Relaxed structures from a DFT study of Al on Se's site in free-standing monolayer 1T-PtSe2

They can include metastable forms and reference structures, such as a clean host or a free molecule. Learned potentials proposed many of the starting structures, and made any amorphous part.

A slab (AlPt25Se49, charge +2, net moment 1 μB), relaxed in r2SCAN+rVV10:
75
Lattice="18.4222 0 0 -9.2111 15.9541 0 0 0 19" pbc="T T F"
Se 3.801 4.333 8.102
Se 14.642 4.313 8.125
Se 9.217 7.429 8.143
Se 9.202 13.647 8.071
Se 5.502 1.048 8.235
Se 9.206 1.042 8.226
Se 12.904 1.043 8.233
Se 7.387 4.235 8.17
Se 11.041 4.238 8.173
Se -1.825 7.454 8.23
Se 1.817 7.454 8.225
Se 5.533 7.454 8.161
Se 12.893 7.453 8.169
Se -3.674 10.649 8.222
Se -0.007 10.648 8.243
Se 3.667 10.644 8.216
Se 7.354 10.611 8.155
Se 11.072 10.615 8.16
Se -1.848 13.829 8.246
Se 1.83 13.826 8.244
Se 5.508 13.843 8.222
Se -5.525 13.852 8.229
Se 1.817 1.079 8.287
Se 16.576 1.077 8.289
Se -0.014 4.261 8.288
Pt 5.522 3.205 9.512
Pt 9.212 3.179 9.529
Pt 12.902 3.196 9.518
Pt 3.697 6.392 9.504
Pt 7.376 6.372 9.478
Pt 11.055 6.371 9.488
Pt 14.731 6.381 9.516
Pt -5.523 9.569 9.522
Pt 5.524 9.567 9.511
Pt 9.214 9.554 9.47
Pt 7.367 12.735 9.493
Pt 11.039 12.744 9.499
Pt 3.673 0.002 9.597
Pt 7.358 0.001 9.564
Pt 1.922 3.264 9.604
Pt 16.483 3.253 9.617
Pt -0.001 6.398 9.591
Pt -1.846 9.58 9.562
Pt 1.837 9.58 9.557
Pt -3.694 12.769 9.561
Pt -0.008 12.768 9.575
Pt 3.678 12.762 9.556
Pt 9.195 15.832 9.595
Pt 5.52 15.944 9.593
Pt 1.839 15.951 9.564
Al 0.013 2.096 10.336
Se 5.541 5.334 10.832
Se 9.213 5.325 10.825
Se 12.888 5.323 10.846
Se 7.382 8.493 10.809
Se 11.042 8.493 10.818
Se 5.539 11.686 10.849
Se 9.204 11.663 10.817
Se 7.357 2.148 10.862
Se 11.063 2.143 10.864
Se 14.703 2.131 10.929
Se 3.712 2.153 10.913
Se -1.87 5.352 10.927
Se 1.881 5.357 10.91
Se -3.698 8.496 10.862
Se -0.001 8.524 10.897
Se 3.695 8.502 10.853
Se -5.553 11.691 10.855
Se -1.858 11.701 10.892
Se 1.845 11.698 10.889
Se -7.38 14.832 10.901
Se 7.361 14.82 10.9
Se -3.693 14.891 10.898
Se -0.007 14.903 10.893
Se 3.677 14.881 10.896

A slab (AlPt25Se49, net moment 1 μB), relaxed in r2SCAN+rVV10:
75
Lattice="18.4222 0 0 -9.2111 15.9541 0 0 0 19" pbc="T T F"
Se 14.6 4.335 8.127
Se 3.86 4.363 8.098
Se 9.206 13.616 8.093
Se 5.519 1.062 8.245
Se 9.211 1.06 8.248
Se 12.897 1.056 8.245
Se 7.403 4.247 8.223
Se 11.039 4.249 8.224
Se 9.222 7.437 8.208
Se -1.835 7.45 8.244
Se 1.84 7.453 8.238
Se 5.547 7.461 8.213
Se 12.892 7.458 8.222
Se -3.682 10.639 8.246
Se -0.003 10.643 8.241
Se 3.686 10.636 8.238
Se 7.364 10.609 8.213
Se 11.077 10.609 8.22
Se -5.528 13.835 8.244
Se -1.846 13.83 8.244
Se 1.836 13.828 8.241
Se 5.521 13.827 8.238
Se 1.819 1.079 8.281
Se 16.575 1.079 8.283
Se -0.013 4.256 8.282
Pt 5.543 3.205 9.542
Pt 12.892 3.196 9.547
Pt 3.709 6.405 9.537
Pt 7.382 6.381 9.536
Pt 11.057 6.379 9.544
Pt 14.731 6.385 9.546
Pt 9.218 9.56 9.534
Pt 7.361 12.729 9.536
Pt 11.051 12.74 9.54
Pt 3.677 0.004 9.583
Pt 7.364 0.002 9.57
Pt 9.219 3.186 9.57
Pt 16.514 3.233 9.599
Pt 1.908 3.253 9.577
Pt 0.006 6.394 9.583
Pt -5.519 9.567 9.567
Pt -1.84 9.576 9.57
Pt 1.843 9.578 9.563
Pt 5.531 9.569 9.554
Pt -3.688 12.767 9.568
Pt -0.003 12.766 9.569
Pt 3.681 12.761 9.563
Pt 5.522 15.945 9.583
Pt 9.193 15.865 9.573
Pt 1.842 15.951 9.571
Al 0.038 2.1 10.379
Se 7.367 2.128 10.897
Se 11.07 2.124 10.898
Se 14.718 2.131 10.907
Se 3.709 2.158 10.882
Se -1.855 5.337 10.907
Se 1.885 5.348 10.882
Se 5.541 5.331 10.86
Se 9.218 5.322 10.877
Se 12.895 5.32 10.876
Se -3.673 8.498 10.897
Se 0.006 8.52 10.895
Se 3.682 8.514 10.892
Se 7.377 8.504 10.865
Se 11.054 8.501 10.875
Se -5.526 11.699 10.895
Se -1.845 11.702 10.893
Se 1.841 11.701 10.89
Se 5.521 11.699 10.892
Se 9.208 11.679 10.856
Se -7.383 14.849 10.878
Se 7.368 14.836 10.878
Se -3.69 14.893 10.893
Se -0.002 14.893 10.894
Se 3.681 14.881 10.895

A slab (AlPt25Se49, charge +1, net moment 2 μB), relaxed in r2SCAN+rVV10:
75
Lattice="18.4222 0 0 -9.2111 15.9541 0 0 0 19" pbc="T T F"
Se 3.82 4.336 8.102
Se 14.596 4.337 8.101
Se 9.208 13.666 8.1
Se 5.517 1.052 8.232
Se 9.208 1.055 8.229
Se 12.899 1.052 8.23
Se 7.387 4.252 8.188
Se 11.03 4.253 8.188
Se -1.829 7.449 8.232
Se 1.823 7.448 8.232
Se 9.208 7.447 8.171
Se 5.53 7.467 8.188
Se 12.886 7.467 8.188
Se -3.678 10.643 8.23
Se -0.003 10.643 8.242
Se 3.672 10.643 8.229
Se 7.352 10.621 8.187
Se 11.065 10.622 8.188
Se -5.521 13.842 8.232
Se -1.842 13.827 8.241
Se 1.835 13.827 8.241
Se 5.515 13.842 8.23
Se 1.832 1.071 8.283
Se 16.586 1.071 8.283
Se -0.002 4.247 8.286
Pt 5.536 3.204 9.518
Pt 9.208 3.191 9.538
Pt 12.881 3.204 9.518
Pt 3.696 6.388 9.518
Pt 7.371 6.387 9.504
Pt 11.045 6.387 9.504
Pt 14.72 6.388 9.519
Pt -5.527 9.575 9.539
Pt 5.521 9.575 9.538
Pt 9.208 9.568 9.504
Pt 7.369 12.749 9.517
Pt 11.047 12.749 9.518
Pt 3.686 0 9.585
Pt 7.366 0.001 9.56
Pt 11.05 0.001 9.56
Pt 14.73 -0.001 9.583
Pt 1.922 3.241 9.599
Pt 16.495 3.24 9.597
Pt -0.003 6.39 9.586
Pt -1.844 9.575 9.561
Pt 1.838 9.575 9.561
Pt -3.686 12.766 9.561
Pt -0.003 12.766 9.57
Pt 3.68 12.766 9.56
Pt 9.208 15.86 9.594
Al -0.003 2.128 10.371
Se 5.54 5.33 10.843
Se 9.208 5.331 10.84
Se 12.876 5.329 10.843
Se 7.375 8.505 10.84
Se 11.041 8.505 10.841
Se 9.208 11.683 10.842
Se 3.721 2.148 10.899
Se 7.361 2.14 10.87
Se 11.056 2.14 10.869
Se 14.696 2.148 10.898
Se -1.881 5.344 10.9
Se 1.875 5.345 10.9
Se -3.693 8.5 10.871
Se -0.003 8.516 10.892
Se 3.687 8.501 10.87
Se -5.541 11.701 10.87
Se -1.851 11.699 10.889
Se 1.845 11.699 10.889
Se 5.535 11.701 10.869
Se -7.37 14.85 10.897
Se 7.364 14.85 10.897
Se -3.683 14.89 10.892
Se -0.003 14.899 10.889
Se 3.677 14.89 10.89

A slab (AlPt25Se49, charge +1, net moment 2 μB), relaxed in HSE06:
75
Lattice="18.4601 0 0 -9.23 15.9869 0 0 0 19" pbc="T T F"
Se 3.84 4.351 8.127
Se 14.62 4.351 8.127
Se 9.23 13.685 8.127
Se 7.407 4.264 8.217
Se 11.053 4.264 8.217
Se 5.548 7.484 8.217
Se 9.23 7.463 8.201
Se 12.912 7.484 8.217
Se 7.371 10.642 8.217
Se 11.088 10.642 8.217
Se 1.836 1.071 8.293
Se 5.533 1.057 8.257
Se 9.23 1.059 8.257
Se 12.927 1.057 8.256
Se 16.624 1.071 8.293
Se 0 4.255 8.29
Se -1.834 7.465 8.255
Se 1.834 7.465 8.255
Se -3.684 10.665 8.256
Se 0 10.664 8.265
Se 3.684 10.665 8.256
Se -5.531 13.867 8.256
Se -1.843 13.856 8.265
Se 1.843 13.856 8.265
Se 5.531 13.867 8.256
Pt 5.556 3.213 9.524
Pt 9.23 3.197 9.547
Pt 12.904 3.213 9.524
Pt 3.713 6.407 9.523
Pt 7.391 6.402 9.513
Pt 11.069 6.402 9.513
Pt 14.747 6.407 9.523
Pt -5.536 9.596 9.545
Pt 5.536 9.596 9.546
Pt 9.23 9.587 9.513
Pt 7.386 12.769 9.524
Pt 11.074 12.769 9.524
Pt 3.694 0.001 9.582
Pt 7.384 0.001 9.564
Pt 11.076 0.001 9.564
Pt 14.766 0.001 9.582
Pt 1.929 3.248 9.576
Pt 16.53 3.248 9.576
Pt 0 6.399 9.579
Pt -1.845 9.595 9.563
Pt 1.845 9.595 9.563
Pt -3.691 12.793 9.563
Pt 0 12.792 9.571
Pt 3.691 12.793 9.563
Pt 9.23 15.889 9.579
Al 0 2.132 10.341
Se 5.556 5.342 10.828
Se 9.23 5.342 10.828
Se 12.904 5.342 10.828
Se 7.393 8.524 10.827
Se 11.067 8.524 10.827
Se 9.23 11.705 10.828
Se 7.379 2.142 10.855
Se 11.081 2.142 10.855
Se 3.724 2.156 10.871
Se 14.736 2.155 10.871
Se -1.881 5.348 10.869
Se 1.881 5.348 10.869
Se -3.697 8.52 10.853
Se 0 8.529 10.869
Se 3.696 8.52 10.854
Se -5.547 11.726 10.855
Se -1.85 11.724 10.869
Se 1.85 11.724 10.869
Se 5.547 11.726 10.855
Se -7.386 14.883 10.873
Se -3.692 14.923 10.87
Se 0 14.928 10.87
Se 3.692 14.923 10.87
Se 7.386 14.884 10.873

A slab (AlPt25Se49, net moment 1 μB), relaxed in HSE06:
75
Lattice="18.4601 0 0 -9.23 15.9869 0 0 0 19" pbc="T T F"
Se 3.859 4.373 8.137
Se 14.611 4.359 8.149
Se 9.223 13.624 8.11
Se 5.554 7.478 8.248
Se 9.233 7.452 8.241
Se 7.37 10.627 8.245
Se 1.826 1.085 8.292
Se 5.528 1.069 8.278
Se 9.225 1.067 8.284
Se 12.919 1.066 8.274
Se 16.609 1.088 8.291
Se -0.015 4.275 8.288
Se 7.411 4.258 8.26
Se 11.053 4.261 8.258
Se -1.847 7.474 8.267
Se 1.842 7.476 8.265
Se 12.908 7.475 8.251
Se 11.093 10.628 8.25
Se -3.695 10.665 8.277
Se -0.007 10.671 8.27
Se 3.689 10.663 8.271
Se -5.542 13.863 8.272
Se -1.853 13.864 8.276
Se 1.837 13.863 8.272
Se 5.529 13.858 8.265
Pt 3.712 6.424 9.547
Pt 14.751 6.409 9.549
Pt 9.23 9.58 9.543
Pt 7.372 12.752 9.541
Pt 11.074 12.759 9.545
Pt 9.214 15.884 9.544
Pt 3.678 0.006 9.586
Pt 7.375 0.005 9.583
Pt 11.074 0.003 9.581
Pt 5.548 3.214 9.557
Pt 9.231 3.195 9.586
Pt 12.912 3.211 9.554
Pt 1.907 3.266 9.561
Pt 16.548 3.251 9.577
Pt 0 6.412 9.579
Pt 7.391 6.396 9.551
Pt 11.071 6.395 9.555
Pt -5.536 9.589 9.576
Pt -1.848 9.601 9.576
Pt 1.842 9.603 9.572
Pt 5.535 9.591 9.567
Pt -3.699 12.796 9.578
Pt -0.006 12.798 9.578
Pt 3.686 12.793 9.572
Pt 5.537 15.984 9.582
Al 0.029 2.084 10.331
Se 9.223 11.704 10.838
Se 7.387 14.869 10.847
Se 7.377 2.135 10.89
Se 11.091 2.134 10.888
Se 14.758 2.145 10.879
Se 3.7 2.163 10.867
Se -1.864 5.348 10.876
Se 5.543 5.346 10.853
Se 9.231 5.337 10.87
Se 12.916 5.338 10.863
Se 1.877 5.359 10.86
Se -3.683 8.52 10.883
Se 0 8.538 10.877
Se 3.68 8.536 10.882
Se 7.386 8.524 10.856
Se 11.071 8.521 10.862
Se -5.537 11.722 10.884
Se -1.851 11.73 10.881
Se 1.841 11.731 10.877
Se 5.524 11.724 10.881
Se -7.407 14.878 10.851
Se -3.706 14.927 10.879
Se -0.004 14.927 10.884
Se 3.693 14.92 10.878

A slab (AlPt25Se49, charge +2, net moment 1 μB), relaxed in HSE06:
75
Lattice="18.4601 0 0 -9.23 15.9869 0 0 0 19" pbc="T T F"
Se 14.665 4.323 8.149
Se 3.836 4.357 8.108
Se 9.221 13.678 8.105
Se 9.226 1.049 8.247
Se 7.407 4.253 8.188
Se 11.066 4.256 8.195
Se 1.826 7.469 8.241
Se 5.553 7.479 8.18
Se 9.242 7.453 8.164
Se 12.923 7.473 8.193
Se 7.375 10.635 8.18
Se 11.096 10.642 8.187
Se -3.679 10.671 8.246
Se 3.677 10.667 8.238
Se 5.522 13.869 8.243
Se 12.929 1.05 8.253
Se 1.822 1.079 8.294
Se 5.517 1.053 8.254
Se 16.609 1.076 8.289
Se -0.013 4.264 8.287
Se -1.829 7.465 8.25
Se -0.005 10.668 8.261
Se -5.537 13.88 8.253
Se -1.851 13.859 8.266
Se 1.836 13.856 8.262
Pt 5.548 3.218 9.508
Pt 9.233 3.192 9.527
Pt 12.918 3.206 9.519
Pt 3.718 6.414 9.497
Pt 7.399 6.396 9.477
Pt 11.079 6.393 9.489
Pt 14.758 6.396 9.518
Pt -5.532 9.592 9.526
Pt 5.538 9.592 9.513
Pt 9.236 9.578 9.476
Pt 7.381 12.756 9.498
Pt 11.064 12.77 9.506
Pt 3.681 0.006 9.592
Pt 7.375 0.003 9.561
Pt 11.073 -0.001 9.561
Pt 1.94 3.274 9.575
Pt 16.516 3.255 9.591
Pt 0.004 6.404 9.581
Pt -1.846 9.597 9.56
Pt 1.843 9.598 9.553
Pt -3.698 12.796 9.561
Pt -0.006 12.793 9.57
Pt 3.686 12.789 9.554
Pt 9.212 15.865 9.575
Pt 5.534 15.979 9.584
Al 0.031 2.111 10.284
Se 11.084 2.148 10.842
Se 7.377 2.154 10.838
Se 9.235 5.342 10.803
Se 12.911 5.337 10.827
Se 5.563 5.351 10.805
Se -3.702 8.513 10.84
Se 3.706 8.522 10.83
Se 7.401 8.516 10.79
Se 11.067 8.515 10.802
Se -5.56 11.718 10.837
Se 5.549 11.713 10.831
Se 9.224 11.689 10.804
Se 14.743 2.14 10.895
Se 3.722 2.167 10.877
Se -1.866 5.348 10.893
Se 1.896 5.363 10.868
Se 0.003 8.532 10.868
Se -1.858 11.723 10.867
Se 1.849 11.722 10.863
Se -7.399 14.876 10.876
Se -3.701 14.926 10.872
Se -0.006 14.932 10.867
Se 3.689 14.916 10.869
Se 7.381 14.859 10.87

A slab (AlPt25Se49, charge -1), relaxed in r2SCAN+rVV10:
75
Lattice="18.4222 0 0 -9.2111 15.9541 0 0 0 19" pbc="T T F"
Se 3.89 4.374 8.087
Se 14.532 4.374 8.087
Se 9.211 13.59 8.087
Se 5.531 1.065 8.244
Se 12.89 1.065 8.244
Se 7.398 4.256 8.238
Se 11.024 4.256 8.238
Se -1.846 7.45 8.244
Se 1.845 7.45 8.244
Se 9.211 7.446 8.231
Se 5.542 7.471 8.238
Se 12.879 7.471 8.238
Se 0 10.638 8.239
Se 7.355 10.611 8.238
Se 11.066 10.611 8.238
Se -5.525 13.823 8.244
Se -1.841 13.827 8.239
Se 1.841 13.827 8.239
Se 5.524 13.823 8.244
Se 1.834 1.069 8.268
Se 9.211 1.069 8.253
Se 16.587 1.069 8.268
Se 0 4.246 8.268
Se -3.689 10.634 8.253
Se 3.689 10.634 8.253
Pt 3.686 -0.001 9.572
Pt 7.369 -0.001 9.569
Pt 11.052 -0.001 9.569
Pt 14.735 -0.001 9.572
Pt 1.91 3.231 9.558
Pt 5.552 3.2 9.551
Pt 9.211 3.192 9.581
Pt 12.87 3.2 9.551
Pt 16.512 3.231 9.558
Pt 0 6.385 9.572
Pt 3.704 6.4 9.551
Pt 7.375 6.386 9.557
Pt 11.047 6.386 9.557
Pt 14.717 6.4 9.551
Pt -5.527 9.573 9.58
Pt -1.842 9.574 9.569
Pt 1.841 9.574 9.569
Pt 5.527 9.573 9.58
Pt 9.211 9.566 9.557
Pt 7.363 12.738 9.551
Pt 11.058 12.738 9.551
Pt -3.683 12.764 9.569
Pt 0 12.764 9.566
Pt 3.683 12.764 9.569
Pt 9.211 15.876 9.559
Al -0.001 2.128 10.356
Se 7.363 2.113 10.913
Se 11.058 2.113 10.913
Se 3.708 2.151 10.868
Se 14.713 2.151 10.868
Se -1.875 5.328 10.868
Se 1.874 5.328 10.868
Se 5.534 5.323 10.872
Se 9.211 5.321 10.892
Se 12.888 5.323 10.872
Se -3.67 8.512 10.913
Se 0 8.511 10.892
Se 3.669 8.512 10.913
Se 7.37 8.508 10.891
Se 11.051 8.508 10.891
Se -5.517 11.712 10.913
Se -1.839 11.702 10.893
Se 1.838 11.702 10.893
Se 5.517 11.712 10.913
Se 9.211 11.692 10.871
Se -7.377 14.859 10.868
Se -3.683 14.89 10.891
Se 0 14.887 10.893
Se 3.682 14.89 10.892
Se 7.376 14.859 10.868

A slab (AlPt25Se49, charge -1), relaxed in HSE06:
75
Lattice="18.4601 0 0 -9.23 15.9869 0 0 0 19" pbc="T T F"
Se 3.913 4.391 8.103
Se 14.545 4.392 8.101
Se 9.23 13.604 8.107
Se 1.843 1.068 8.269
Se 5.547 1.067 8.265
Se 9.23 1.072 8.281
Se 12.913 1.067 8.264
Se 16.618 1.068 8.268
Se 0 4.258 8.267
Se 7.417 4.267 8.268
Se 11.042 4.267 8.268
Se -1.852 7.467 8.264
Se 1.852 7.467 8.265
Se 5.558 7.488 8.268
Se 9.23 7.461 8.264
Se 12.902 7.488 8.268
Se 7.37 10.628 8.269
Se 11.089 10.628 8.269
Se -3.697 10.655 8.282
Se 0 10.659 8.264
Se 3.697 10.655 8.282
Se -5.535 13.846 8.266
Se 5.535 13.846 8.265
Se -1.845 13.854 8.264
Se 1.845 13.854 8.263
Pt 1.92 3.239 9.524
Pt 16.54 3.24 9.523
Pt 9.23 15.903 9.527
Pt 3.693 0 9.564
Pt 14.767 0 9.563
Pt 5.566 3.207 9.551
Pt 9.23 3.197 9.59
Pt 12.893 3.207 9.55
Pt 0 6.395 9.563
Pt 3.715 6.415 9.552
Pt 7.391 6.399 9.567
Pt 11.069 6.399 9.568
Pt 14.745 6.414 9.551
Pt -5.538 9.593 9.591
Pt -1.845 9.593 9.573
Pt 1.844 9.593 9.573
Pt 5.537 9.593 9.591
Pt 9.23 9.585 9.568
Pt -3.69 12.79 9.574
Pt 0 12.789 9.57
Pt 3.69 12.79 9.573
Pt 7.378 12.761 9.552
Pt 11.082 12.761 9.553
Pt -1.846 15.985 9.573
Pt 1.846 15.985 9.573
Al 0 2.133 10.289
Se 3.71 2.157 10.835
Se 14.75 2.157 10.834
Se -1.877 5.33 10.833
Se 1.876 5.331 10.834
Se -7.396 14.894 10.836
Se 7.396 14.894 10.836
Se 7.379 2.115 10.898
Se 11.081 2.115 10.897
Se 5.543 5.332 10.853
Se 9.23 5.33 10.88
Se 12.917 5.331 10.853
Se -3.675 8.53 10.898
Se 0 8.522 10.869
Se 3.675 8.531 10.898
Se 7.385 8.526 10.881
Se 11.075 8.526 10.881
Se -5.525 11.736 10.899
Se -1.842 11.726 10.876
Se 1.842 11.726 10.876
Se 5.525 11.736 10.898
Se 9.23 11.719 10.854
Se -3.695 14.923 10.869
Se 0 14.917 10.875
Se 3.695 14.923 10.868

A slab (AlPt25Se49, charge -2, net moment 1 μB), relaxed in r2SCAN+rVV10:
75
Lattice="18.4222 0 0 -9.2111 15.9541 0 0 0 19" pbc="T T F"
Se 3.888 4.378 8.079
Se 14.527 4.377 8.079
Se 9.207 13.59 8.08
Se 5.531 1.069 8.236
Se 12.884 1.07 8.233
Se 7.4 4.26 8.233
Se 11.014 4.26 8.233
Se 9.207 7.448 8.225
Se -1.853 7.452 8.233
Se 1.843 7.454 8.237
Se 5.542 7.476 8.232
Se 12.872 7.477 8.233
Se 7.35 10.608 8.233
Se 11.065 10.608 8.233
Se -5.528 13.821 8.238
Se 5.519 13.822 8.238
Se 1.797 1.09 8.25
Se 9.206 1.069 8.256
Se 16.614 1.086 8.252
Se -0.003 4.216 8.253
Se -3.691 10.638 8.257
Se -0.004 10.636 8.251
Se 3.682 10.638 8.256
Se -1.849 13.831 8.252
Se 1.841 13.83 8.251
Pt 5.55 3.203 9.543
Pt 12.865 3.203 9.543
Pt 3.701 6.404 9.543
Pt 14.712 6.403 9.543
Pt 7.358 12.738 9.543
Pt 11.055 12.738 9.544
Pt 7.357 0.002 9.575
Pt 11.058 0.002 9.574
Pt 1.911 3.235 9.553
Pt 9.207 3.192 9.581
Pt 16.505 3.234 9.552
Pt -0.005 6.4 9.566
Pt 7.372 6.388 9.552
Pt 11.042 6.388 9.553
Pt -5.53 9.575 9.581
Pt -1.841 9.568 9.574
Pt 1.835 9.57 9.575
Pt 5.522 9.575 9.58
Pt 9.207 9.568 9.552
Pt -3.692 12.772 9.576
Pt -0.004 12.766 9.574
Pt 3.683 12.771 9.575
Pt -5.516 15.949 9.567
Pt 5.508 15.95 9.566
Pt 9.207 15.873 9.554
Al -0.003 2.13 10.323
Se 7.356 2.118 10.912
Se 11.059 2.117 10.911
Se 3.707 2.152 10.855
Se 14.707 2.151 10.853
Se -1.878 5.333 10.853
Se 1.871 5.333 10.855
Se 5.531 5.326 10.866
Se 9.207 5.324 10.89
Se 12.883 5.326 10.866
Se -3.673 8.51 10.911
Se -0.003 8.538 10.917
Se 3.667 8.51 10.912
Se 7.368 8.51 10.889
Se 11.046 8.51 10.89
Se -5.525 11.715 10.913
Se -1.839 11.706 10.903
Se 1.831 11.706 10.904
Se 5.517 11.715 10.913
Se 9.206 11.693 10.866
Se -7.379 14.859 10.856
Se -3.66 14.876 10.921
Se -0.004 14.885 10.902
Se 3.657 14.877 10.918
Se 7.371 14.859 10.856

A slab (AlPt25Se49, charge -2, net moment 1 μB), relaxed in r2SCAN+rVV10:
75
Lattice="18.4222 0 0 -9.2111 15.9541 0 0 0 19" pbc="T T F"
Se 3.932 4.403 8.07
Se 14.482 4.402 8.072
Se 9.206 13.539 8.071
Se 5.524 1.073 8.25
Se 1.844 7.448 8.25
Se -0.005 10.638 8.238
Se -5.536 13.825 8.25
Se -1.848 13.831 8.237
Se 1.838 13.831 8.238
Se 5.526 13.825 8.25
Se 1.809 1.083 8.288
Se 9.206 1.08 8.263
Se 12.888 1.073 8.25
Se 16.603 1.083 8.289
Se -0.005 4.225 8.288
Se 7.398 4.263 8.258
Se 11.015 4.263 8.258
Se -1.854 7.447 8.25
Se 9.206 7.448 8.257
Se 5.544 7.475 8.258
Se 12.869 7.475 8.258
Se -3.701 10.632 8.264
Se 3.691 10.633 8.263
Se 7.352 10.607 8.258
Se 11.06 10.607 8.258
Pt 3.674 0.006 9.573
Pt 7.362 0.002 9.573
Pt 11.05 0.002 9.573
Pt 14.738 0.006 9.573
Pt 1.856 3.205 9.583
Pt 5.543 3.203 9.561
Pt 9.206 3.193 9.603
Pt 12.869 3.203 9.562
Pt 16.556 3.205 9.583
Pt -0.005 6.379 9.573
Pt 3.698 6.399 9.561
Pt 7.368 6.387 9.581
Pt 11.044 6.387 9.581
Pt 14.714 6.399 9.561
Pt -1.845 9.574 9.573
Pt 1.835 9.574 9.573
Pt 5.521 9.576 9.603
Pt 9.206 9.571 9.581
Pt 12.891 9.576 9.603
Pt 7.361 12.743 9.561
Pt 11.051 12.743 9.561
Pt -3.69 12.769 9.572
Pt -0.005 12.766 9.564
Pt 3.68 12.769 9.573
Pt 9.206 15.935 9.584
Al -0.005 2.131 10.698
Se 7.35 2.106 10.929
Se 11.062 2.106 10.93
Se 3.684 2.151 10.868
Se 14.729 2.151 10.868
Se -1.867 5.315 10.868
Se 1.858 5.315 10.867
Se 5.523 5.322 10.887
Se 9.206 5.32 10.915
Se 12.89 5.322 10.887
Se -3.662 8.512 10.93
Se -0.005 8.515 10.894
Se 3.652 8.512 10.929
Se 7.363 8.512 10.915
Se 11.049 8.512 10.915
Se -5.518 11.726 10.929
Se -1.842 11.706 10.893
Se 1.831 11.706 10.893
Se 5.508 11.726 10.929
Se 9.206 11.702 10.887
Se -7.39 14.879 10.868
Se -3.687 14.892 10.894
Se -0.005 14.887 10.893
Se 3.677 14.892 10.894
Se 7.38 14.879 10.868

A slab (AlPt25Se49, charge +2, net moment 1 μB), relaxed in rev-vdW-DF2:
75
Lattice="18.5935 0 0 -9.2967 16.1024 0 0 0 19" pbc="T T F"
Se 3.829 4.373 8.103
Se 14.788 4.351 8.125
Se 9.303 7.502 8.14
Se 7.427 10.714 8.149
Se 9.289 13.79 8.075
Se 5.554 1.061 8.224
Se 9.293 1.057 8.214
Se 13.029 1.058 8.223
Se 7.455 4.28 8.164
Se 11.146 4.283 8.167
Se -1.841 7.522 8.219
Se 1.838 7.525 8.215
Se 5.588 7.524 8.154
Se 13.013 7.523 8.163
Se -3.708 10.749 8.21
Se -0.004 10.748 8.23
Se 3.705 10.746 8.206
Se 11.174 10.718 8.154
Se -5.576 13.983 8.219
Se -1.862 13.961 8.231
Se 1.852 13.959 8.23
Se 5.565 13.975 8.213
Se 1.836 1.095 8.282
Se 16.736 1.092 8.281
Se -0.009 4.302 8.279
Pt 5.571 3.237 9.508
Pt 9.298 3.212 9.522
Pt 13.025 3.23 9.513
Pt 7.444 6.434 9.477
Pt 11.159 6.434 9.485
Pt 14.87 6.441 9.51
Pt 3.731 6.454 9.502
Pt 9.301 9.648 9.467
Pt -5.573 9.661 9.514
Pt -1.861 9.67 9.55
Pt 1.857 9.671 9.547
Pt 5.577 9.66 9.505
Pt -3.725 12.889 9.549
Pt 3.715 12.885 9.546
Pt 7.437 12.859 9.492
Pt 11.144 12.868 9.496
Pt 3.708 0.004 9.59
Pt 7.429 0.004 9.552
Pt 11.156 0.002 9.552
Pt 1.936 3.294 9.606
Pt 16.651 3.282 9.616
Pt 0.001 6.459 9.583
Pt -0.005 12.889 9.561
Pt 9.284 15.995 9.598
Pt 5.576 16.097 9.585
Al 0.017 2.117 10.388
Se 5.592 5.385 10.832
Se 9.299 5.376 10.823
Se 13.009 5.375 10.843
Se 3.73 8.585 10.848
Se 7.451 8.577 10.807
Se 11.148 8.577 10.816
Se -5.599 11.803 10.848
Se 5.59 11.799 10.844
Se 9.292 11.778 10.817
Se 3.749 2.17 10.913
Se 7.426 2.168 10.855
Se 11.167 2.165 10.856
Se 14.844 2.153 10.925
Se -1.882 5.406 10.924
Se 1.897 5.413 10.909
Se -3.729 8.578 10.853
Se 0.001 8.606 10.888
Se -1.871 11.812 10.88
Se 1.863 11.811 10.879
Se -7.443 14.974 10.9
Se -3.723 15.03 10.888
Se -0.004 15.043 10.881
Se 3.714 15.024 10.887
Se 7.43 14.964 10.897

A slab (AlPt25Se49, charge +1, net moment 2 μB), relaxed in rev-vdW-DF2:
75
Lattice="18.5935 0 0 -9.2967 16.1024 0 0 0 19" pbc="T T F"
Se 3.856 4.373 8.103
Se 14.738 4.373 8.102
Se 9.297 13.795 8.1
Se 5.571 1.062 8.226
Se 9.297 1.065 8.222
Se 13.023 1.062 8.225
Se 7.457 4.292 8.185
Se 11.137 4.292 8.185
Se -1.845 7.514 8.227
Se 1.845 7.514 8.227
Se 5.586 7.532 8.185
Se 9.297 7.514 8.172
Se 13.008 7.532 8.186
Se -3.711 10.739 8.223
Se 0 10.738 8.232
Se 3.711 10.739 8.222
Se 7.425 10.718 8.185
Se 11.168 10.718 8.186
Se -5.572 13.969 8.227
Se -1.857 13.954 8.232
Se 1.856 13.954 8.231
Se 5.572 13.968 8.225
Se 1.851 1.08 8.277
Se 16.744 1.079 8.276
Se 0.001 4.283 8.279
Pt 5.589 3.231 9.518
Pt 9.297 3.218 9.535
Pt 13.005 3.231 9.517
Pt 3.733 6.444 9.518
Pt 7.442 6.444 9.505
Pt 11.152 6.444 9.506
Pt 14.861 6.444 9.519
Pt -5.575 9.662 9.537
Pt 5.575 9.662 9.535
Pt 9.297 9.656 9.505
Pt 7.441 12.867 9.517
Pt 11.153 12.867 9.518
Pt 7.437 -0.001 9.554
Pt 11.156 -0.001 9.553
Pt 1.936 3.265 9.598
Pt 16.658 3.264 9.596
Pt 0 6.446 9.582
Pt -1.859 9.662 9.554
Pt 1.858 9.662 9.554
Pt -3.718 12.883 9.554
Pt 0 12.882 9.561
Pt 3.718 12.883 9.553
Pt 9.297 16.014 9.593
Pt -5.574 16.101 9.58
Pt 5.575 16.101 9.579
Al 0 2.145 10.405
Se 5.593 5.376 10.845
Se 9.297 5.377 10.842
Se 13.001 5.376 10.845
Se 7.445 8.583 10.842
Se 11.148 8.583 10.843
Se 9.296 11.791 10.844
Se 3.758 2.164 10.899
Se 7.433 2.156 10.868
Se 11.162 2.155 10.868
Se 14.836 2.163 10.897
Se -1.893 5.392 10.899
Se 1.893 5.393 10.9
Se -3.723 8.579 10.869
Se 0 8.594 10.888
Se 3.723 8.579 10.868
Se -5.588 11.809 10.868
Se -1.864 11.806 10.882
Se 1.864 11.806 10.882
Se 5.588 11.809 10.867
Se -7.434 14.988 10.897
Se -3.714 15.026 10.887
Se 0 15.034 10.882
Se 3.714 15.026 10.886
Se 7.434 14.988 10.896
